Q: What does r2SCANh give for LiTaO2 (space group P6_3/mmc)?
A: The electronic permittivity is 7.18, the lowest optical vibration at Γ is 55 cm⁻¹ and the highest vibration at Γ, with the longitudinal shift is 732 cm⁻¹.